DFT results

gallium tin telluride GaSn₅Te₆ (C2/m, No. 12), 119Sn Mössbauer spectrum by r²SCAN+rVV10 => average Mössbauer isomer shift (IS) referenced to CaSnO₃ or SnO₂ 3.34 mm/s
CaAu₃Sn₃ intermetallic (P2₁/m, No. 11), 119Sn Mössbauer spectrum by r2SCAN meta-GGA => average Mössbauer isomer shift (IS) referenced to CaSnO₃ or SnO₂ 2.54 mm/s
Sr₃Pt₂Sn₄ intermetallic (C2/m, No. 12), 119Sn Mössbauer spectrum by r2SCAN meta-GGA => average Mössbauer isomer shift (IS) referenced to CaSnO₃ or SnO₂ 2.01 mm/s
BaIn₄Sn₃ intermetallic (P4/mmm, No. 123), 119Sn Mössbauer spectrum by r2SCAN meta-GGA => average Mössbauer isomer shift (IS) referenced to CaSnO₃ or SnO₂ 2.20 mm/s
lithium tin bromide Li₂Sn₃Br₈ (C2/m, No. 12), 119Sn Mössbauer spectrum by r²SCAN+rVV10 => average Mössbauer isomer shift (IS) referenced to CaSnO₃ or SnO₂ 4.25 mm/s
Yb₃Sn₅ intermetallic (Cmcm, No. 63), 119Sn Mössbauer spectrum by r2SCAN meta-GGA => average Mössbauer isomer shift (IS) referenced to CaSnO₃ or SnO₂ 2.20 mm/s
SrPdSn₄ intermetallic (Cmcm, No. 63), 119Sn Mössbauer spectrum by r2SCAN meta-GGA => average Mössbauer isomer shift (IS) referenced to CaSnO₃ or SnO₂ 2.42 mm/s
RhInSn₃ intermetallic (C2/m, No. 12), 119Sn Mössbauer spectrum by r2SCAN meta-GGA => average Mössbauer isomer shift (IS) referenced to CaSnO₃ or SnO₂ 2.32 mm/s
Mg₂PtSn₂ intermetallic (C2/m, No. 12), 119Sn Mössbauer spectrum by r2SCAN meta-GGA => average Mössbauer isomer shift (IS) referenced to CaSnO₃ or SnO₂ 1.94 mm/s
Ca₂Pd₄AuSn₃ intermetallic (P-4m2, No. 115), 119Sn Mössbauer spectrum by r2SCAN meta-GGA => average Mössbauer isomer shift (IS) referenced to CaSnO₃ or SnO₂ 1.84 mm/s
La₂AgAu₃Sn₄ intermetallic (P-4m2, No. 115), 119Sn Mössbauer spectrum by r2SCAN meta-GGA => average Mössbauer isomer shift (IS) referenced to CaSnO₃ or SnO₂ 1.90 mm/s
PuSn2 (I41/amd), 119Sn Mössbauer spectrum by r2SCAN meta-GGA => average Mössbauer isomer shift (IS) referenced to CaSnO₃ or SnO₂ 2.25 mm/s
Sr4AgSn3 (Pmm2), 119Sn Mössbauer spectrum by r2SCAN meta-GGA => average Mössbauer isomer shift (IS) referenced to CaSnO₃ or SnO₂ 1.98 mm/s
Ca₂Ni₄GaSn₃ intermetallic (P-4m2, No. 115), 119Sn Mössbauer spectrum by r2SCAN meta-GGA => average Mössbauer isomer shift (IS) referenced to CaSnO₃ or SnO₂ 1.75 mm/s
RhSn intermetallic (P6/mmm, No. 191), 119Sn Mössbauer spectrum by r2SCAN meta-GGA => average Mössbauer isomer shift (IS) referenced to CaSnO₃ or SnO₂ 1.82 mm/s
YAu2Sn2 (P21/m), 119Sn Mössbauer spectrum by r2SCAN meta-GGA => average Mössbauer isomer shift (IS) referenced to CaSnO₃ or SnO₂ 2.15 mm/s
Ba2MnPt4Sn3 (P-4m2), 119Sn Mössbauer spectrum by r2SCAN meta-GGA => average Mössbauer isomer shift (IS) referenced to CaSnO₃ or SnO₂ 1.75 mm/s
La₂PdCu₃Sn₄ intermetallic (P-4m2, No. 115), 119Sn Mössbauer spectrum by r2SCAN meta-GGA => average Mössbauer isomer shift (IS) referenced to CaSnO₃ or SnO₂ 1.83 mm/s
Sb₄SeSn₅ (I4/mmm, No. 139), 119Sn Mössbauer spectrum by r²SCAN+rVV10 => average Mössbauer isomer shift (IS) referenced to CaSnO₃ or SnO₂ 2.70 mm/s
La4PdSn3 (Pmm2), 119Sn Mössbauer spectrum by r2SCAN meta-GGA => average Mössbauer isomer shift (IS) referenced to CaSnO₃ or SnO₂ 1.94 mm/s
Sc₂Pd₄Sn₃ intermetallic (P-3m1, No. 164), 119Sn Mössbauer spectrum by r2SCAN meta-GGA => average Mössbauer isomer shift (IS) referenced to CaSnO₃ or SnO₂ 1.84 mm/s
Ca₃Ni₆Sn₅ intermetallic (Immm, No. 71), 119Sn Mössbauer spectrum by r2SCAN meta-GGA => average Mössbauer isomer shift (IS) referenced to CaSnO₃ or SnO₂ 1.82 mm/s
In₁₃Sn₃ intermetallic (Amm2, No. 38), 119Sn Mössbauer spectrum by r2SCAN meta-GGA => average Mössbauer isomer shift (IS) referenced to CaSnO₃ or SnO₂ 2.69 mm/s
Ca₂RhIrSn₄ intermetallic (Amm2, No. 38), 119Sn Mössbauer spectrum by r2SCAN meta-GGA => average Mössbauer isomer shift (IS) referenced to CaSnO₃ or SnO₂ 1.80 mm/s
Y₃PdSn₂ intermetallic (Pnma, No. 62), 119Sn Mössbauer spectrum by r2SCAN meta-GGA => average Mössbauer isomer shift (IS) referenced to CaSnO₃ or SnO₂ 1.73 mm/s
ScPd3Sn2 (Cmmm), 119Sn Mössbauer spectrum by r2SCAN meta-GGA => average Mössbauer isomer shift (IS) referenced to CaSnO₃ or SnO₂ 1.98 mm/s
Sn4OS3 (Pmn21), 119Sn Mössbauer spectrum by r²SCAN+rVV10 => average Mössbauer isomer shift (IS) referenced to CaSnO₃ or SnO₂ 3.07 mm/s
potassium tin selenide KSn₂Se₄ (Cm, No. 8), 119Sn Mössbauer spectrum by r²SCAN+rVV10 => average Mössbauer isomer shift (IS) referenced to CaSnO₃ or SnO₂ 1.99 mm/s
Rh4Sn3As (Pm), 119Sn Mössbauer spectrum by r2SCAN meta-GGA => average Mössbauer isomer shift (IS) referenced to CaSnO₃ or SnO₂ 1.73 mm/s
Sr₂NiPd₃Sn₄ intermetallic (P-4m2, No. 115), 119Sn Mössbauer spectrum by r2SCAN meta-GGA => average Mössbauer isomer shift (IS) referenced to CaSnO₃ or SnO₂ 1.84 mm/s
Sr₅Ga₂Sn₅ intermetallic (C2/m, No. 12), 119Sn Mössbauer spectrum by r2SCAN meta-GGA => average Mössbauer isomer shift (IS) referenced to CaSnO₃ or SnO₂ 2.14 mm/s
SrFeSn₃ intermetallic (I4mm, No. 107), 119Sn Mössbauer spectrum by r2SCAN meta-GGA => average Mössbauer isomer shift (IS) referenced to CaSnO₃ or SnO₂ 2.22 mm/s